DFT results

We ran r2SCAN meta-GGA on an O atom (bonded to 1 In, 1 Ga and 2 Zn; 3.95 Å from the defect) at an O vacancy (charge +2; the missing O was bonded to 2 In, 1 Ga and 1 Zn; nearest metals Zn at 2.0 Å, In at 2.4 Å, Ga at 2.6 Å, In at 2.8 Å and Zn at 3.2 Å) in InGaZnO₄ (amorphous, quench rate = 3 K/ps) (remark: such values missed their lab check; a learned potential made the glass) and found that its quadrupole coupling C_Q of ¹⁷O is -2.73 MHz and its field-gradient asymmetry η is 0.77.